DFT results

Hf$_3$ScN$_4$ (Pm$\bar{3}$m) by r²SCAN, from the Fermi surface => mean free-carrier plasma frequency ω$_{pl}$ 8.03 eV
Nb2Si (I4/mcm) by r²SCAN, from the Fermi surface => mean free-carrier plasma frequency ω$_{pl}$ 3.23 eV
GaW$_2$C (P6$_3$/mmc) by r²SCAN, from the Fermi surface => mean free-carrier plasma frequency ω$_{pl}$ 5.95 eV
C14 Co$_3$Nb$_2$Si by r²SCAN, from the Fermi surface => mean free-carrier plasma frequency ω$_{pl}$ 2.41 eV
SnInSc (Cmcm) by r²SCAN+rVV10, from the Fermi surface => mean free-carrier plasma frequency ω$_{pl}$ 4.77 eV
TiZr$_2$Mg$_2$ (I4/mmm) by r²SCAN, from the Fermi surface => mean free-carrier plasma frequency ω$_{pl}$ 3.42 eV
VWNi6 (Pmm2) by r²SCAN, from the Fermi surface => mean free-carrier plasma frequency ω$_{pl}$ 2.99 eV
GaSr$_4$Si$_3$ (Pmm2) by PBEsol, from the Fermi surface => mean free-carrier plasma frequency ω$_{pl}$ 2.20 eV